First-principles data

Task: estimate the a collision-limit estimate on r2SCAN-D4//PBE0-D3(BJ) result for the gas-phase reaction AsI2 → AsI + I (remark: not checked against measurements).
Answer: upper bound on log10(k∞/s⁻¹) at 200 °C -6.3, upper bound on log10(k∞/s⁻¹) at 300 °C -2.5 and upper bound on log10(k∞/s⁻¹) at 400 °C 0.1

Task: estimate the a collision-limit estimate on CCSD(T)//PBE0-D3(BJ) result for the gas-phase reaction TiF(NMe2)3 → Ti(NMe2)3 + F (remark: not checked against measurements).
Answer: upper bound on log10(k∞/s⁻¹) at 200 °C -51.6, upper bound on log10(k∞/s⁻¹) at 300 °C -39.6 and upper bound on log10(k∞/s⁻¹) at 400 °C -31.2

Task: estimate the a collision-limit estimate on CCSD(T)//PBE0-D3(BJ) result for the gas-phase reaction TiCpEt3 → TiCpEt2 + Et (remark: not checked against measurements).
Answer: upper bound on log10(k∞/s⁻¹) at 200 °C -4.9, upper bound on log10(k∞/s⁻¹) at 300 °C -0.6 and upper bound on log10(k∞/s⁻¹) at 400 °C 2.4

Task: estimate the a collision-limit estimate on ωB97M(2)//PBE0-D3(BJ) result for the gas-phase reaction BiBr → Bi + Br (remark: not checked against measurements; spin-orbit coupling is treated only roughly).
Answer: upper bound on log10(k∞/s⁻¹) at 200 °C -12.6, upper bound on log10(k∞/s⁻¹) at 300 °C -7.9 and upper bound on log10(k∞/s⁻¹) at 400 °C -4.5

Q: What does a collision-limit estimate on r2SCAN-D4//PBE0-D3(BJ) give for the gas-phase reaction Ir(EtCp)(C2H4)2 → Ir(EtCp)(C2H4) + C2H4 (remark: not checked against measurements)?
A: The upper bound on log10(k∞/s⁻¹) at 200 °C is -3.7, the upper bound on log10(k∞/s⁻¹) at 300 °C is 0.2 and the upper bound on log10(k∞/s⁻¹) at 400 °C is 2.9.

Task: estimate the a collision-limit estimate on PBE0-D3(BJ) result for the gas-phase reaction GaMe(NH2)2 → GaMe(NH2) + NH2 (remark: not checked against measurements; a structure keeps a stray imaginary mode).
Answer: upper bound on log10(k∞/s⁻¹) at 200 °C -22.6, upper bound on log10(k∞/s⁻¹) at 300 °C -15.6 and upper bound on log10(k∞/s⁻¹) at 400 °C -10.6

Task: estimate the a collision-limit estimate on CCSD(T)//PBE0-D3(BJ) result for the gas-phase reaction ReCp(vtms)(CO)2 → ReCp(vtms)(CO) + CO (vtms: vinyltrimethylsilane) (remark: not checked against measurements).
Answer: upper bound on log10(k∞/s⁻¹) at 200 °C -5.4, upper bound on log10(k∞/s⁻¹) at 300 °C -1.4 and upper bound on log10(k∞/s⁻¹) at 400 °C 1.4

Task: estimate the a collision-limit estimate on CCSD(T)//PBE0-D3(BJ) result for the gas-phase reaction Zr(SiMe3)Cl3 → ZrCl3 + SiMe3 (remark: not checked against measurements).
Answer: upper bound on log10(k∞/s⁻¹) at 200 °C -7.0, upper bound on log10(k∞/s⁻¹) at 300 °C -2.4 and upper bound on log10(k∞/s⁻¹) at 400 °C 0.8

Q: What does a collision-limit estimate on ωB97M-V//PBE0-D3(BJ) give for the gas-phase reaction [ZnMe(OEt)]2 → 2 ZnMe(OEt) (remark: not checked against measurements)?
A: The upper bound on log10(k∞/s⁻¹) at 200 °C is 2.3, the upper bound on log10(k∞/s⁻¹) at 300 °C is 5.3 and the upper bound on log10(k∞/s⁻¹) at 400 °C is 7.4.

Q: What does a collision-limit estimate on PBE0-D3(BJ) give for the gas-phase reaction SeH(hmds) → SeH + hmds (hmds: bis(trimethylsilyl)amido) (remark: not checked against measurements)?
A: The upper bound on log10(k∞/s⁻¹) at 200 °C is -8.6, the upper bound on log10(k∞/s⁻¹) at 300 °C is -3.9 and the upper bound on log10(k∞/s⁻¹) at 400 °C is -0.6.

Q: What does a collision-limit estimate on ωB97M(2)//PBE0-D3(BJ) give for the gas-phase reaction NbF5(NCMe) → NbF5 + MeCN (NCMe: acetonitrile) (remark: not checked against measurements)?
A: The upper bound on log10(k∞/s⁻¹) at 200 °C is 8.4, the upper bound on log10(k∞/s⁻¹) at 300 °C is 10.0 and the upper bound on log10(k∞/s⁻¹) at 400 °C is 11.1.

Task: estimate the a collision-limit estimate on CCSD(T)//PBE0-D3(BJ) result for the gas-phase reaction GaCl(NMe2)2 → GaCl(NMe2) + NMe2 (remark: not checked against measurements).
Answer: upper bound on log10(k∞/s⁻¹) at 200 °C -15.0, upper bound on log10(k∞/s⁻¹) at 300 °C -8.9 and upper bound on log10(k∞/s⁻¹) at 400 °C -4.7

Task: estimate the a collision-limit estimate on ωB97M(2)//PBE0-D3(BJ) result for the gas-phase reaction Ru(acac)2 → Ru(acac) + acac (acac: acetylacetonato) (remark: not checked against measurements; a ground state's spin is unsure).
Answer: upper bound on log10(k∞/s⁻¹) at 200 °C -28.2, upper bound on log10(k∞/s⁻¹) at 300 °C -19.6 and upper bound on log10(k∞/s⁻¹) at 400 °C -13.5

Task: estimate the a collision-limit estimate on ωB97M-V//PBE0-D3(BJ) result for the gas-phase reaction GeH3(NHMe) → GeH3 + NHMe (remark: not checked against measurements).
Answer: upper bound on log10(k∞/s⁻¹) at 200 °C -16.6, upper bound on log10(k∞/s⁻¹) at 300 °C -10.6 and upper bound on log10(k∞/s⁻¹) at 400 °C -6.3

Q: What does a collision-limit estimate on CCSD(T)//PBE0-D3(BJ) give for the gas-phase reaction GaMe2(NHiPr) → GaMe2 + NHiPr (remark: not checked against measurements)?
A: The upper bound on log10(k∞/s⁻¹) at 200 °C is -21.5, the upper bound on log10(k∞/s⁻¹) at 300 °C is -14.3 and the upper bound on log10(k∞/s⁻¹) at 400 °C is -9.2.

Q: What does a collision-limit estimate on r2SCAN-D4//PBE0-D3(BJ) give for the gas-phase reaction ZnCl2(OMe2) → ZnCl2 + Me2O (remark: not checked against measurements)?
A: The upper bound on log10(k∞/s⁻¹) at 200 °C is 9.3, the upper bound on log10(k∞/s⁻¹) at 300 °C is 10.6 and the upper bound on log10(k∞/s⁻¹) at 400 °C is 11.5.

Task: estimate the a collision-limit estimate on r2SCAN-D4//PBE0-D3(BJ) result for the gas-phase reaction ZnMe(OMe) → Zn(OMe) + Me (remark: not checked against measurements).
Answer: upper bound on log10(k∞/s⁻¹) at 200 °C -14.7, upper bound on log10(k∞/s⁻¹) at 300 °C -9.0 and upper bound on log10(k∞/s⁻¹) at 400 °C -5.0

Q: What does a collision-limit estimate on ωB97M(2)//PBE0-D3(BJ) give for the gas-phase reaction Sn(iPr)(NMe2)3 → Sn(NMe2)3 + iPr (remark: not checked against measurements)?
A: The upper bound on log10(k∞/s⁻¹) at 200 °C is -6.2, the upper bound on log10(k∞/s⁻¹) at 300 °C is -1.6 and the upper bound on log10(k∞/s⁻¹) at 400 °C is 1.7.

Task: estimate the a collision-limit estimate on ωB97M(2)//PBE0-D3(BJ) result for the gas-phase reaction Ru(CO)5 → Ru(CO)4 + CO (remark: not checked against measurements).
Answer: upper bound on log10(k∞/s⁻¹) at 200 °C 3.3, upper bound on log10(k∞/s⁻¹) at 300 °C 6.0 and upper bound on log10(k∞/s⁻¹) at 400 °C 7.8

Q: What does a collision-limit estimate on CCSD(T)//PBE0-D3(BJ) give for the gas-phase reaction BF3(NHMe2) → BF3 + HNMe2 (remark: not checked against measurements)?
A: The upper bound on log10(k∞/s⁻¹) at 200 °C is 5.6, the upper bound on log10(k∞/s⁻¹) at 300 °C is 7.8 and the upper bound on log10(k∞/s⁻¹) at 400 °C is 9.4.

Q: What does a collision-limit estimate on PBE0-D3(BJ) give for the gas-phase reaction SiMe3Br → SiMe3 + Br (remark: not checked against measurements)?
A: The upper bound on log10(k∞/s⁻¹) at 200 °C is -28.4, the upper bound on log10(k∞/s⁻¹) at 300 °C is -20.5 and the upper bound on log10(k∞/s⁻¹) at 400 °C is -15.0.

Q: What does a collision-limit estimate on PBE0-D3(BJ) give for the gas-phase reaction Pt(dmap)2 → Pt(dmap) + dmap (dmap: 1-dimethylamino-2-propoxo) (remark: not checked against measurements)?
A: The upper bound on log10(k∞/s⁻¹) at 200 °C is -31.4, the upper bound on log10(k∞/s⁻¹) at 300 °C is -21.9 and the upper bound on log10(k∞/s⁻¹) at 400 °C is -15.2.

Task: estimate the a collision-limit estimate on CCSD(T)//PBE0-D3(BJ) result for the gas-phase reaction Rh(EtCp)(CO)2 → Rh(CO)2 + EtCp (remark: not checked against measurements).
Answer: upper bound on log10(k∞/s⁻¹) at 200 °C -22.8, upper bound on log10(k∞/s⁻¹) at 300 °C -15.2 and upper bound on log10(k∞/s⁻¹) at 400 °C -9.8

Task: estimate the a collision-limit estimate on ωB97M-V//PBE0-D3(BJ) result for the gas-phase reaction CrCp(CO)2(NO) → Cr(CO)2(NO) + Cp (remark: not checked against measurements; the functionals disagree widely; spin-contaminated).
Answer: upper bound on log10(k∞/s⁻¹) at 200 °C -22.0, upper bound on log10(k∞/s⁻¹) at 300 °C -14.2 and upper bound on log10(k∞/s⁻¹) at 400 °C -8.8